Computed values

According to r²SCAN+rVV10, a neutral Li-on-Ti antisite in 3R-LiTiS2 in R-3m (52-atom cell) has a density of states within about 0.4 eV of the Fermi level of 0.435 states/eV per atom. Experimentally, ZnO (P63mc) has an ionisation energy of 7.3 eV (n-type, photoelectric emission). At the r²SCAN level, a (11-20) slab of ZnO (zinc oxide) in No. 160 (6.4 Å thick film) shows an ionization potential of 6.16 eV. At the HSE12s level, intermetallic NiSnBi in No. 166 shows a theoretical band gap of 0.00 eV. At the HSE level, a (110) film of NbNi2Sn (about 11 Å thick) shows a work function of 4.68 eV. At the HSE level, an intermetallic SrAu5Zn(1 0 0) slab in No. 119 (10.7 Å thick film) (remark: doubtful) shows a density of states within about 0.2 eV of the Fermi level of 0.262 states/eV per atom. At the HSE level, Ca2F2Te in No. 69 shows a theoretical band gap of 2.26 eV. At the r²SCAN level, a neutral magnesium-site vacancy in MgLaSb2 (magnesium lanthanum antimonide) in No. 129 (supercell size: 32 atoms, reference: pure elements) shows a defect formation energy of -0.52 eV. According to r²SCAN, NiRh3Ag2Cu6 in I4mm has a density of 10.23 g/cm³, a mean distance to the nearest neighbour of 2.582 Å, a lattice constant a of 3.816 Å, a lattice constant c of 21.51 Å, a mean distance from Rh to its 12 nearest neighbours of 2.618 Å and a mean distance from Ni to its 12 nearest neighbours of 2.590 Å. At the GGA-PBEsol level, a neutral aluminum-site vacancy (next to 12 Al, 1 La and 1 Rh) in intermetallic LaRhAl11 in No. 2 (26 atoms/cell) shows a density of states within about 0.4 eV of the Fermi level of 0.416 states/eV per atom. According to r²SCAN, molybdenum at the niobium position (site 1 of 6) in AsNb4P3 in No. 25 (substituted fraction x = 1/16) has a substitution energy of 0.84 eV. According to HSE, magnesium at the copper position in Cu2GeS3TeZn in No. 8 (substituted fraction x = 1/8) has a theoretical widest gap near the Fermi level of 0.866 eV and a theoretical gap between filled and empty levels of 0.000 eV. According to optPBE-vdW, intermetallic Pd12AgSn3 in No. 123 has a density of states within about 0.4 eV of the Fermi level of 0.700 states/eV per atom. According to optB86b-vdW, lutetium at the yttrium position in AlCuMg3Y3Zn in No. 174 (substituted fraction x = 1/9) has a density of states within about 0.4 eV of the Fermi level of 0.772 states/eV per atom. According to GGA-PBEsol, gallium at the silicon position in Y3Co7Si2 (yttrium cobalt silicide) in No. 12 (substituted fraction x = 1/6) (remark: doubtful: it relaxed to a cell whose proportions differ from the given one's by over 8%) has a substitution energy of 1.10 eV. At the SOGGA11 level, niobium at the tungsten position (next to 6 Se) in MoSe3Te5W3 in No. 156 (substituted fraction x = 1/9) (remark: doubtful) shows a net spin moment of the cell of 0.081 μB and a largest spin moment on one atom of 0.017 μB. At the DFT-LDA level, Ga substituting for Hf in HfSi2 in C2/c (1 in 10) (remark: doubtful: it includes the strain energy of another functional's geometry) shows a substitution energy of 4.27 eV.